First-principles data

According to DFT-HSE06, the (101) surface of Ag2AlBO4 in I-4, no. 82 (terminated by Ag over O, from the bulk band edges) has a VBM depth below vacuum of 5.88 eV.

According to DFT-HSE06, the (100) surface of Ag4(SO4)Te in P2_13, no. 198 (terminated by 2 O over Ag, from the bulk band edges) has a VBM depth below vacuum of 6.86 eV.

According to DFT-r2SCAN, the (11-20) surface of CsAuF6 in R-3, no. 148 (terminated by F over F and F, from the bulk band edges) has a VBM depth below vacuum of 9.26 eV.

According to DFT-r2SCAN, the (10-1) surface of Ca5CuO6 in C2/m (ending in O over Ca5CuO4, from the bulk band edges) has a VBM depth below vacuum of 3.60 eV.